Simulation summary

Task: estimate the rev-vdW-DF2 result for ordered Sn$_{0.5}$Ge$_{0.5}$Se (Pmc2$_{1}$, orthorhombic) (biaxially strained by +1% in the (001) plane) (remark: doubtful).
Answer: effective mass of electrons 0.26 mₑ

Measurements on In2O3 (Ia-3) find an electron mass of 0.3 m_e (crystalline).
Task: estimate the PBE result for corundum-type In$_{2}$O$_{3}$ (R$\bar{3}$c, rhombohedral).
Answer: effective mass of electrons 0.16 mₑ